| Compound | Symmetry | Theory | Result |
|---|---|---|---|
| CoO8P2Ti | P-1, No. 2 | r²SCAN+U | number of 3d electrons per cobalt atom in filled states 7.1; barycentre of the filled part of the Co 3d band referenced to the valence band edge Ev -2.27 eV; number of 3d electrons per titanium atom in filled states 1.9; barycentre of the filled part of the Ti 3d band referenced to the valence band edge Ev -4.31 eV; number of 3p electrons per phosphorus atom in filled states 1.0; barycentre of the filled part of the P 3p band referenced to the valence band edge Ev -5.85 eV |
| Cl6H8N2Tc | Fm-3m, No. 225 | r²SCAN+rVV10 | calculated energy gap 1.87 eV |
| Ti3O5 (trititanium pentaoxide) | C2/m, No. 12 | r²SCAN+U | elastic constant C44 66.0 GPa; elastic constant C55 85.5 GPa; elastic constant C66 45.0 GPa; elastic constant C15 -1.3 GPa; elastic constant C25 13.4 GPa; elastic constant C35 52.9 GPa |
| Li2Nb4O11 | C2/c, No. 15 | r²SCAN shifted to the HSE06 gap | refractive index n along [100] at λ = 589 nm 2.26; refractive index along the b axis at 589 nm 2.30; refractive index n for 589 nm light polarised normal to (001) 2.37 |
| C6H13CdNO9 | P21, No. 4 | r2SCAN | r2SCAN Eg w/o SOC 5.21 eV |
| Y6Ag2N | P21/c | r2SCAN | elastic constant C44 40.7 GPa; elastic constant C55 32.0 GPa; elastic constant C66 21.9 GPa; elastic constant C15 -0.1 GPa; elastic constant C25 -0.5 GPa; elastic constant C35 -0.3 GPa |
| C10H10N8 | P21/c, No. 14 | r²SCAN+rVV10 | pressure coefficient of the band gap dE_g/dP -133 meV/GPa; calculated band-gap deformation potential dE_g/d ln V 2.03 eV; calculated rate of change of the minimum vertical gap with the natural logarithm of volume 1.73 eV; bulk modulus 15.2 GPa |
| Np2S6TiTl2 | C2/m, No. 12 | r²SCAN+rVV10 | local magnetic moment on Np 3.46 μ_B; local magnetic moment on Ti 0.38 μ_B |